| compound | space group | case | functional | remark | result |
|---|---|---|---|---|---|
| Al4Sb3As | P-43m | point defect Ta_i, alloy with an ordered atomic arrangement | DD-RSH-CAM | a lower state may be missing; this method missed its lab check on levels | emission FWHM at 300 K for hole capture in charge state +1 0.19 eV |
| rutile magnesium fluoride | P42/mnm | point defect Br_F | hybrid DFT (HSE06) | - | full width at half maximum of the emission band at 300 K for electron capture at charge +1 0.76 eV |
| tetragonal BaTiO3 | P4mm | Ir on Ti's site | DD-RSH-CAM | the perfect host is probably unstable at 0 K; a charge may not be stable | full width at half maximum of the emission band at 300 K for electron capture at charge 0 0.69 eV |
| zinc-blende ZnS | F-43m | P on S's site | hybrid DFT (HSE06) | not checked against measurements | full width at half maximum of the emission band at 300 K for electron capture at charge 0 0.39 eV |
| GaAlSb2 | P-4m2 | point defect Pt_Al, alloy with an ordered atomic arrangement | DD-RSH-CAM | may be too deep | full width at half maximum of the emission band at 300 K for electron capture at charge 0 0.21 eV |
| InAl3As4 | P-43m | point defect Pd_Al, alloy with an ordered atomic arrangement | DD-RSH-CAM | - | full width at half maximum of the emission band at 300 K for electron capture at charge 0 0.24 eV |
| ferroelectric lithium tantalate | - | point defect Be_Li | DD-RSH-CAM | this method missed its lab check on levels | emission FWHM at 300 K for hole capture in charge state 0 0.67 eV |
| InAl3P4 | P-43m | point defect Mo_Al, alloy with an ordered atomic arrangement | hybrid DFT (HSE06) | - | emission FWHM at 300 K for hole capture in charge state 0 0.28 eV |